Computed values

## cubic Y2O3 (space group Ia-3), Ca on Y's site next to Ge on Y's site, in its lowest form at each charge
r²SCAN results
remark: the supercell may bias an open shell's anisotropy; not checked against measurements
lowest principal value of the force dipole tensor at defect charge q = +2, Fermi level at the top of the valence band (positive when it dilates the crystal): -5.9 eV
intermediate principal component of the defect elastic dipole in charge state +2, Fermi energy at the valence-band maximum, positive for a defect that expands the host: -4.2 eV
P_max(q = +2, EF = E_VBM), largest eigenvalue of the elastic dipole tensor (positive = expansion): -0.3 eV

## cubic zinc sulphide, Ag_Zn-Al_Zn pair, most favourable atomic arrangement for each defect charge
DD-r²SCAN results
remark: not checked against measurements
lowest principal value of the force dipole tensor at defect charge q = +1, Fermi level at the top of the valence band (positive when it dilates the crystal): 1.2 eV
intermediate principal component of the defect elastic dipole in charge state +1, Fermi energy at the valence-band maximum, positive for a defect that expands the host: 5.7 eV
P_max(q = +1, EF = E_VBM), largest eigenvalue of the elastic dipole tensor (positive = expansion): 6.1 eV